## LiMn3AsTe2 in P2_1/m
r2SCAN results
magnetic moment: 0.00 μB per atom

## Ho2O3 in R-3c
r2SCAN results
remark: 4f moments left out
magnetic moment: 0.00 μB per atom

## LuBeSn in P6_3/mmc
r2SCAN results
magnetic moment: 0.00 μB per atom

## MoSi in P2_13
r2SCAN results
magnetic moment: 0.00 μB per atom

## CaRuCuAs2 in P4/nmm
r2SCAN+rVV10 results
magnetic moment: 0.00 μB per atom

## CsLuO2 in R-3m
r2SCAN results
magnetic moment: 0.00 μB per atom

## AuWS2 in P6_3/mmc
PBE results
magnetic moment: 0.00 μB per atom

## Pb2Ge5O12 in R-3
r2SCAN+rVV10 results
magnetic moment: 0.00 μB per atom